DFT results

At the r²SCAN level, the 14 O atoms (those within 4 Å of the defect) at an O vacancy (charge +2; the missing O was bonded to 1 In and 2 Ga; nearest metals Ga at 2.1 Å, In at 2.1 Å, Ga at 2.2 Å, Ga at 2.6 Å and Ga at 3.4 Å) in a-In-Ga-O (cation ratio In:Ga = 1:2) (remark: not checked against measurements; a learned potential made the glass; without the cell's charged background, about 0.2 eV higher per unit of positive charge) shows an average initial-state O 1s core-level binding energy shift relative to the same atoms in the defect-free structure of 0.25 eV.
At the r²SCAN level, the 14 O atoms (those within 4 Å of the defect) at an O vacancy (charge 0; the missing O was bonded to 3 Ga; nearest metals Ga at 1.4 Å, Ga at 1.9 Å, Ga at 2.3 Å, In at 3.4 Å and Ga at 3.7 Å) in a-In-Ga-O (cation ratio In:Ga = 1:1) (remark: not checked against measurements; a learned potential made the glass) shows an average initial-state O 1s core-level binding energy shift relative to the same atoms in the defect-free structure of -0.12 eV.
According to r²SCAN, the 14 O atoms (those within 4 Å of the defect) at an O vacancy (charge 0; the missing O was bonded to 1 In, 1 Ga and 2 Zn; nearest metals Zn at 1.7 Å, In at 1.7 Å, Zn at 1.8 Å, Ga at 2.4 Å and Ga at 3.6 Å) in amorphous multicomponent oxide with In, Ga and Zn cations in a mole ratio of 1:4:1 (remark: not checked against measurements; a learned potential made the glass) has an average initial-state O 1s core-level binding energy shift relative to the same atoms in the defect-free structure of 0.05 eV.